formula  space group  system  method  resistivity from phonons at 300 K (in the basal plane) [μΩ cm]  resistivity from phonons at 300 K (along c) [μΩ cm]  electron-phonon coupling constant λ  electrons' mean free path at 300 K [nm]
trigonal B3N2As  P3m1  at 2 GPa  GGA-PBEsol  13.91  24.62  0.431  11.41